The (11-20) surface of BaPtSb (P-6m2, #187) (6.9 Å thick layer) was studied in DFT (PBE), where its surface energy per unit area equals 0.73 J m-2.